amorphous In-Zn oxide (In:Zn = 1:5), Zn atom (bonded to 4 O; 2.69 Å from the defect) at an O vacancy (charge 0; the missing O was bonded to 1 In and 3 Zn; nearest metals In at 2.1 Å, Zn at 2.2 Å, Zn at 2.5 Å, Zn at 2.7 Å and Zn at 3.1 Å)
functional: r²SCAN
remark: not checked against measurements; a learned potential made the glass; it may ionize in a larger cell; with the core hole its sign may differ
Zn 1s XPS binding energy shift (initial-state approximation) referenced to the mean of all Zn sites in the defect-free film: 0.65 eV
initial-state Zn 1s core-level shift (CLS) from the same atom's binding energy in the pristine structure: 0.56 eV

a-GaZnO (Ga:Zn = 1:1), Zn atom (bonded to 4 O; 3.28 Å from the defect) at an O vacancy holding one H (charge +1; as H on metal; the missing O was bonded to 2 Ga and 1 Zn; nearest metals Ga at 1.6 Å, Ga at 2.0 Å, Zn at 2.5 Å, Zn at 3.1 Å and Zn at 3.3 Å)
functional: r²SCAN
remark: not checked against measurements; a learned potential made the glass; without the cell's charged background, about 0.2 eV higher per unit of positive charge; with the core hole its sign may differ
Zn 1s XPS binding energy shift (initial-state approximation) referenced to the mean of all Zn sites in the defect-free film: 0.42 eV
initial-state Zn 1s core-level shift (CLS) from the same atom's binding energy in the pristine structure: 0.52 eV

amorphous In-Ga-Zn oxide (In:Ga:Zn = 1:3:6), Zn atom (bonded to 5 O; to 4 O without the defect; 3.01 Å from the defect) at interstitial H (charge -1; as a hydroxyl; nearest metals Zn at 2.4 Å, Ga at 2.4 Å, Zn at 2.5 Å, Zn at 2.6 Å and Ga at 2.6 Å)
functional: r²SCAN
remark: not checked against measurements; a learned potential made the glass; metals trap two of the electrons, and in HSE06 such forms are almost never as stable as charge +1; includes a lasting rearrangement of the glass; without the cell's charged background, about 0.2 eV higher per unit of positive charge; with the core hole its sign may differ
Zn 1s XPS binding energy shift (initial-state approximation) referenced to the mean of all Zn sites in the defect-free film: 0.13 eV
initial-state Zn 1s core-level shift (CLS) from the same atom's binding energy in the pristine structure: -0.26 eV

amorphous Ga-Zn oxide (Ga:Zn = 1:5), Zn atom (bonded to 3 O; 3.92 Å from the defect) at an O vacancy (charge 0; the missing O was bonded to 1 Ga and 3 Zn; nearest metals Zn at 1.6 Å, Ga at 1.6 Å, Zn at 2.4 Å, Zn at 2.4 Å and Ga at 3.2 Å)
functional: r²SCAN
remark: not checked against measurements; a learned potential made the glass; with the core hole its sign may differ
Zn 1s XPS binding energy shift (initial-state approximation) referenced to the mean of all Zn sites in the defect-free film: 0.60 eV
initial-state Zn 1s core-level shift (CLS) from the same atom's binding energy in the pristine structure: -0.04 eV

a-InZnO (In:Zn = 1:2), Zn atom (bonded to 4 O; 3.80 Å from the defect) at an O vacancy holding one H (charge -1; as H on metal; the missing O was bonded to 3 Zn; nearest metals Zn at 1.7 Å, Zn at 1.7 Å, Zn at 2.8 Å, Zn at 3.1 Å and In at 3.1 Å)
functional: r²SCAN
remark: not checked against measurements; a learned potential made the glass; it may ionize in a larger cell; metals trap two of the electrons, and in HSE06 such forms are almost never as stable as charge +1; includes a lasting rearrangement of the glass; without the cell's charged background, about 0.2 eV higher per unit of positive charge; with the core hole its sign may differ
Zn 1s XPS binding energy shift (initial-state approximation) referenced to the mean of all Zn sites in the defect-free film: 0.01 eV
initial-state Zn 1s core-level shift (CLS) from the same atom's binding energy in the pristine structure: -0.03 eV